DFT results

We ran LAK + Landauer transport on interstitial O at the asymmetric 52.2° grain boundary (3 -4 0)/(2 -11 10) (Σ75) in fcc Rh (site ranked 116 of 164 from the most stable by a learned potential, 0.92 solute atoms per nm²) (remark: the same calculation in r2SCAN missed its lab check on pure metals' clean boundaries) and found that its change in specific resistance relative to the clean grain boundary is 0.040 fΩ m², its areal resistance is 0.442 fΩ m², its mean electron reflection probability for incidence from the (3 -4 0) grain is 51.1 %, its mean electron reflection probability for incidence from the (2 -11 10) grain is 50.7 % and its Landauer–Büttiker conductance per unit area is 1.150 ×10¹⁵ S/m².
When a Zn atom (neighbours O at 1.91, 1.95, 2.03 and 2.05 Å; H at 1.79 Å; nearest metal Ga at 3.05 Å; 1.79 Å from the defect) at interstitial H (charge 0; as H on metal; nearest metals Zn at 1.8 Å, Zn at 2.0 Å, In at 2.3 Å, Ga at 2.7 Å and Ga at 3.1 Å) in a-InGaZnO4 (cooling rate 270 K/ps) is calculated with HSE06 on r2SCAN geometries (remark: a learned potential made the glass; the isotropic part lacks core polarization; this form is never the stable one in HSE06), the isotropic value of the ⁶⁷Zn hyperfine A tensor is -69.1 MHz, the ⁶⁷Zn HFC tensor principal value of least magnitude is -60.7 MHz, the ⁶⁷Zn HFC tensor principal value of intermediate magnitude is -63.4 MHz and the ⁶⁷Zn hyperfine coupling A_zz (largest-magnitude principal value) is -83.2 MHz.
When the (201) face of PtSi (space group #62) (outer planes as cut: Si/Si/Pt/PtSi at depths of 0.0/0.3/0.6/0.9 Å, axes: 5.7 × 3.6 × 6.0 Å) is calculated with rev-vdW-DF2 (remark: not checked against measurements), the E_surf (at mid-range chemical potentials) is 1.72 J m-2, the E_surf (Si-poor limit) is 1.80 J m-2 and the E_surf (Si-rich limit) is 1.63 J m-2.
We ran rev-vdW-DF2 on the loss of one H atom from adsorbed NH2 to the Hf/N-terminated HfN(100) surface, leaving NH* and H* (remark: the program warned about an electronic state) and found that its TS N···H distance (bond cleavage) is 1.61 angstrom, its TS imaginary mode frequency with a frozen slab (absolute value) is 1183 cm⁻¹, its net charge on the adsorbate at the saddle point (Bader partitioning) is -1.07 e and its ΔE_ZPE‡ for the forward reaction is -0.22 eV.
We ran transition-state theory on optB88-vdW//r2SCAN+rVV10 on MoCl5 adsorbed on a full inhibitor layer of (dimethylamino)trimethylsilane (bound by SiMe3(NMe2) + H* → SiC3H9* + C2H7N; 2.7 per nm²) on amorphous WO3 with 4.1 OH/nm² (model of the native oxide on W) (1.46 nm² supercell, gas pressure 10 Pa) (remark: not checked against measurements; one patch of a glass that a learned potential made; with estimated vibrations) and found that its log10 of the equilibrium fractional coverage by the intact molecule at 400 °C, ignoring reactions is -8.7.
We ran ωB97M-V//r2SCAN+rVV10 on acetic acid adsorbed on α-cristobalite SiO2(101) with 4.9 single silanols per nm² (non-dissociative adsorption, θ = 0.61 nm⁻²) (remark: the same calculation in r2SCAN+rVV10 missed its lab check) and found that its adsorption energy E_ads (negative = exothermic) is -0.84 eV.
We ran transition-state theory on HSE06-D3(BJ)//r2SCAN+rVV10 (no better than guessing on published processes) on the initial uptake of tetrakis(ethylmethylamido)hafnium with no inhibitor on H-terminated Si(100)-(2×1) (one H per dimer atom) vs. a-SiO2 (4.1 OH/nm²) (gas-phase precursor at a pressure of 10 Pa) (remark: r2SCAN+rVV10 missed its lab check on sticking probabilities; first steps on ideal surfaces, not a film's selectivity; one patch of a glass that a learned potential made; the slab has a lower form; this approach missed its lab check on selectivity; uptake on SiO2 may be too high) and found that its log10 of the uptake rate on hydrogen-terminated silicon relative to SiO2 at 150 °C is -3.1, its log10 of the uptake rate on hydrogen-terminated silicon relative to SiO2 at 250 °C is -4.0 and its log10 of the uptake rate on hydrogen-terminated silicon relative to SiO2 at 350 °C is -4.8.
When H_i in c-BAs is calculated with DD-RSH-CAM (remark: not checked against measurements), the highest stable charge state is 1 e and the lowest stable charge state is -1 e.
We ran PBEsol on rescaled r2SCAN geometries on a free-standing 1.32 nm diameter [100] nanowire of Au (space group #225) (32-atom repeat unit) and found that its DOS at E_F is 0.318 states/(eV atom).
When the gas-phase dissociation YCp3⁻ → YCp2⁻ + Cp is calculated with ωB97M-V//ωB97X-D3(BJ) (remark: not checked against measurements; spin-contaminated; more diffuse functions might bind the anion more), the dissociation energy (T = 0 K) is 4.11 eV.
When C54 TiGe2 (top-surface normal (100), J ∥ [011], single crystal, p = 0, cell setting a < b < c) is calculated with r2SCAN + a Boltzmann size-effect model (remark: not checked against measurements; its bulk resistivity comes from a calculation that missed its lab check), the ρ(295 K) of a square wire, w = h = 5 nm is 52.6 μΩ·cm, the ρ(295 K) of a square wire, w = h = 10 nm is 32.9 μΩ·cm and the ρ(295 K) of a square wire, w = h = 20 nm is 23.1 μΩ·cm.
We ran r2SCAN with HSE06 band edges on Zn_Ce in ceria (CeO2) (remark: r2SCAN misplaces the host's 4f levels; the host's gap may be too narrow; the carriers probably lie mostly on the host's atoms) and found that its (0/1+) defect level above the top of the valence band is 1.23 eV, its (0/1+) defect level below the bottom of the conduction band is 2.40 eV, its (2-/0) defect level above the top of the valence band is 1.58 eV and its (2-/0) defect level below the bottom of the conduction band is 2.05 eV.